Calculations on NaLiRaSnSe4 (I-4) with mBEEF yield a volume of 29.7 Å³ per atom.

With hybrid DFT (HSE06), we obtain for Ta2V2WCr (P4mm) a volume of 14.9 Å³ per atom.

With PET-MAD-S 1.6 (machine-learned potential), we obtain for TiVTa6 (P4/mmm) an elastic constant C44 of 53.99 GPa, a Poisson's ratio (Hill average) of 0.367, a longitudinal speed of sound in a polycrystal of 3.694 km/s, a transverse speed of sound in a polycrystal of 1.692 km/s and an elastic Debye temperature of 218.8 K.

With DFT (PBEsol), we obtain for NaAcSeTe (R3m) a shear modulus (Hill average) of 16.10 GPa, a Young's modulus (Hill average) of 40.80 GPa, an elastic constant C11 of 61.84 GPa, an elastic constant C12 of 21.74 GPa and an elastic constant C13 of 18.66 GPa.

Calculations on Mg3ZrIr4 (P4/mmm) with LAK yield a volume of 15.8 Å³ per atom.

Calculations on Na2TiCrS4 (P2/m) with MACE-MPA-0 (machine-learned potential) yield a bulk modulus of 56 GPa.

Calculations on Hf4C3O (Cmmm) with hybrid DFT (HSE06) yield a density of states within about 0.2 eV of the Fermi level of 0.183 states/eV per atom.

Calculations on Ta2W3Mn (R-3m) with MACE-MPA-0 (machine-learned potential) yield a shear modulus (Hill average) of 90.49 GPa, a Young's modulus (Hill average) of 244.3 GPa, an elastic constant C11 of 417.0 GPa, an elastic constant C12 of 222.8 GPa, an elastic constant C13 of 189.1 GPa and an elastic constant C33 of 404.4 GPa.